Calculated properties

We ran DFT-r2SCAN on Co2Pt2Cu3 [I4mm] and found that its maximum site-projected spin moment is 2.179 μB.
We ran HSE12s on GaFeO4 [I41md, No. 109] and found that its maximum site-projected spin moment is 3.115 μB.
We ran DFT-HSE06 on AuMnSe4 [P2/m, No. 10] (two-up, one-down spin sequence) and found that its maximum site-projected spin moment is 3.723 μB.
When CrCdKBr6 [P312, No. 149] ((0001) biaxial strain, ε = -1%) is calculated with SCAN, the maximum site-projected spin moment is 2.960 μB.
When InAu2Ti3 [P4/mmm, No. 123] is calculated with DFT-PBEsol (remark: doubtful), the maximum site-projected spin moment is 0.298 μB.
When FeSc2CaO6 [R-3, No. 148] is calculated with HSEsol, the maximum site-projected spin moment is 2.034 μB.
When PdFeSb [P4/nmm, No. 129] (up-up-down-down magnetic structure) is calculated with DFT (LDA), the maximum site-projected spin moment is 1.965 μB and the energy referenced to the calculation started from parallel spins is 12.42 meV per Fe atom.
We ran DFT-HSE06 on CrCsTe2 [R3m, No. 160] ((0001) biaxial strain, ε = +1%) and found that its maximum site-projected spin moment is 3.378 μB.
When OsCsF6 [R-3m, No. 166] (+0.5% uniaxial deformation along [1-100]) is calculated with AM05, the maximum site-projected spin moment is 1.954 μB, the strain energy Es is 0.017 meV per atom and the tension-positive uniaxial stress is 0.083 GPa.
We ran DFT-PBEsol on Al2MoSbO8 [Cmmm, No. 65] (remark: not the ground state) and found that its maximum site-projected spin moment is 0.814 μB.
When CrRaS2 [P4/nmm, No. 129] ((001) biaxial strain, ε = +4.5%) is calculated with DFT-HSE06, the maximum site-projected spin moment is 3.457 μB.
We ran DFT (LDA) on VTe [Cmcm, No. 63] (+1.2% uniaxial deformation along [100]) and found that its maximum site-projected spin moment is 2.321 μB.
When YTiF6 [Fm-3m] (+1% biaxial strain in the (110) plane) is calculated with r2SCAN-L, the maximum site-projected spin moment is 0.893 μB.
When CrRb3O8 [I-42m, No. 121] is calculated with DFT-r2SCAN, the maximum site-projected spin moment is 1.313 μB.
When RhCrCoSe4 [Cm, No. 8] (spin spiral with a rotation angle of 120°) is calculated with DFT-PBEsol, the maximum site-projected spin moment is 2.425 μB and the relative energy (ferromagnetic start = 0) is 12.93 meV per Cr atom.
When ZnIr2Fe [R-3m, No. 166] (moments at tetrahedral angles) is calculated with AM05, the maximum site-projected spin moment is 2.471 μB.